At the r2SCAN ΔSCF level, an Y–Cu defect pair ($\mathrm{Y_{Hf}}$–$\mathrm{Cu_{i}}$) in monoclinic HfO$_{2}$ (space group #14) (charge -2, atom: Cu with 4 O at 1.94 to 2.47 Å and 5 Hf at 2.55 to 2.82 Å, part of the defect) (remark: such values missed their lab check, which had only other elements) shows a Cu 2p XPS chemical shift vs. Cu on the Hf site (q = -3) of 2.27 eV, an initial-state Cu 2p binding-energy shift with respect to the Cu_Hf defect with charge -3 of 2.98 eV and a final-state contribution to the Cu 2p core-level shift relative to Cu on the Hf site in charge state -3 of -0.71 eV.